Computed values

[SevenNet-l3i5 (machine-learned potential)] Au2Ni5Ir (No. 71): volume = 13.2 Å³ per atom
[PBEsol] Sn2Zn3SiO9 (No. 5): formation energy = -1.66 eV per atom
[PBEsol] Ag13In3 (Amm2), Hg substituting for In (next to 11 Ag and 1 In), 1 in 6 (remark: doubtful): density of states within about 0.4 eV of the Fermi level = 0.261 states/eV per atom
[PBEsol] geikielite (TiMgO3), Ca incorporated on the Mg sublattice, substituted fraction x = 1/14: substitution energy = -0.47 eV
[PBEsol] Mn5Nb4Ta (No. 123): volume = 13.9 Å³ per atom
[SG4] GaAg2AuLa4(10-10) (No. 166), 6.1 Å slab (remark: doubtful: it includes the strain energy of another functional's geometry): surface energy = 0.96 J/m²
[BEEF-vdW] D019 Co3Mo (No. 194), Rh incorporated on the Mo sublattice, substituted fraction x = 1/6 (remark: doubtful: it includes the strain energy of another functional's geometry): substitution energy = 0.87 eV
[HSE06] Au4Fe(101) (No. 139), 8.4 Å slab: work function = 4.88 eV
[r2SCAN] Al3Zn4CuLa2 (No. 115), neutral Zn monovacancy (site 3 of 3), supercell size: 30 atoms: density of states within about 0.4 eV of the Fermi level = 0.486 states/eV per atom
[r2SCAN] ZrAuInTe3(010) (No. 63), 14.9 Å slab: work function = 4.11 eV
[r2SCAN+D3(BJ)] VHfSe4 (No. 11), sheet, 1 layer thick: mean distance to the nearest neighbour = 2.549 Å, height between the outermost atoms = 3.193 Å, lattice constant a = 3.573 Å, lattice constant b = 12.37 Å
[HISS] HfCu2BaSe4(001) (No. 23), 8.5 Å slab: ionization energy = 6.38 eV
[r2SCAN+rVV10] FeGa5 (I4/mcm): density of states within about 0.4 eV of the Fermi level = 0.390 states/eV per atom, spin polarisation near the Fermi level = -36.18 %, largest spin moment on one atom = 1.794 μB
[PBEsol] RaPo3 (No. 127), Bi incorporated on the Po sublattice (6-fold site), substituted fraction x = 1/24 (remark: doubtful): substitution energy = 0.86 eV
[WC] AuPt2(0001) (No. 164), 7.0 Å slab: work function = 6.26 eV
[HSE06] CuAu2Sr(11-20) (No. 166), 11.1 Å slab: work function = 3.51 eV
[HSE06] Al3Cr (No. 194): computed band gap = 0.00 eV
[LDA] Cs3K2AgSb2 (R-3m) (remark: doubtful: it includes the strain energy of another functional's geometry): formation energy = -0.46 eV per atom
[HSE06] AlInAg2Sc4(10-10) (No. 166), 5.6 Å slab (remark: doubtful: it includes the strain energy of another functional's geometry): surface energy = 1.35 J/m²
[BLYP] SnIrMn2Sc3Ge2 (No. 38): density of states within about 0.4 eV of the Fermi level = 0.774 states/eV per atom, spin polarisation near the Fermi level = -27.95 %, largest spin moment on one atom = 2.999 μB
[PBEsol] NdRbS2(11-20) (No. 166), 4.1 Å slab: mean distance to the nearest neighbour = 2.786 Å, distance between the film's outermost nuclei = 2.459 Å, shortest distance between two atoms = 2.629 Å
[HSE06] In4AlP2As3 (P1), Sn substituting for In (site 2 of 4), 1 in 12: computed widest gap near the Fermi level = 0.770 eV, computed gap between filled and empty levels = 0.000 eV
[HISS] YHOSe(100) (No. 11), 5.1 Å slab: electron affinity = 2.30 eV
[r2SCAN] RbCsBr2F2 (No. 63): bulk modulus = 21 GPa